First-principles data

A neutral silicon-on-aluminum antisite defect in AlN3SiSr (P21, monoclinic) (48-atom cell) was studied in HSE06, where its theoretical widest gap in the density of states around EF equals 4.510 eV and its theoretical ε(lowest unoccupied) − ε(highest occupied) equals 0.000 eV.
Within PET-OMat-S+D3(BJ) (machine-learned potential), ordered Mg0.25Cd0.25Zn0.5S (P3m1, trigonal) is found to have a G_VRH of 23.25 GPa, an E_Hill of 62.41 GPa, an elastic stiffness coefficient c11 of 96.55 GPa, an elastic stiffness coefficient c12 of 51.95 GPa, an elastic stiffness coefficient c13 of 44.69 GPa and an elastic stiffness coefficient c33 of 118.0 GPa.
Within r2SCAN, the (100) Ga2In3Sn2 surface (C2/m, monoclinic) (10.2 Å film) is found to have a vacuum work function of 4.03 eV.
Within r2SCAN+rVV10, a tellurium dopant on a bromine site in a sheet of Br2FY (1 in 18) is found to have a valence band maximum below the vacuum level of 6.74 eV.
BaCaGe (Pnma, orthorhombic) was studied in HSE06, where its lattice parameter a equals 8.590 Å, its b lattice parameter equals 5.105 Å, its unit-cell edge length c equals 9.230 Å, its crystallographic density Dx equals 4.103 g/cm^3, its average nearest-neighbor distance equals 3.220 Å and its average bond length from Ca to its 4 closest atoms equals 3.138 Å.
Within HSE06, the (001) Al2Cu4Zr3 surface (C2/m, monoclinic) (14.1 Å film) (remark: doubtful: it includes the strain energy of another functional's geometry) is found to have a specific surface energy of 1.54 J/m².
Within PET-OMat-S (machine-learned potential), Co3Cr2Ni3 (Fmmm, orthorhombic) is found to have a cell volume per atom of 10.9 A^3/atom.
Within r2SCAN, the (100) surface of In3AsSSe2 (Pmn21) (10.3 Å film) is found to have an electron affinity of 4.33 eV.